DFT results

silver nickelate (AgNiO2) (space group P21/m, no. 11) / r²SCAN / formation energy: -0.76 eV per atom
LaRhPdP (space group Cmcm, no. 63) / PBEsol / formation energy: -1.11 eV per atom
FeGa4 (space group P4/mmm, no. 123) / r²SCAN / average volume per atom: 17.4 Å3/atom
η2-CuAl (31-3) surface (space group C2/m, no. 12) / RPBE / WF: 4.46 eV
TaNbO5 (space group C2, no. 5) / r²SCAN / density: 6.99 g/cc / decomposition energy (negative if stable): 3 meV per atom / atomisation energy per atom: 7.07 eV per atom
HfTaSe4 (space group P2/m, no. 10) / r2SCAN+rVV10 / formation energy: -1.22 eV per atom
RbLi2Au4 (space group P4/mmm) / r²SCAN / average volume per atom: 21.2 Å3/atom
Co3Ir (space group P2/c, no. 13) / r²SCAN / average volume per atom: 11.8 Å3/atom
SrSbF7 (space group P-1, no. 2) / r²SCAN / net spin moment: 0.00 μ_B/atom
PdSbO4 (space group P21/c) / r²SCAN / density: 6.94 g/cc / decomposition energy (negative if stable): -2 meV per atom / atomisation energy per atom: 4.05 eV per atom
Rb2Ba2Te3 (space group P213, no. 198) / r2SCAN+rVV10 / average volume per atom: 41.0 Å3/atom
Ba4Zn4Ge19 (110) surface (space group I-42m, no. 121) / r²SCAN / surface energy σ: 0.78 J m⁻²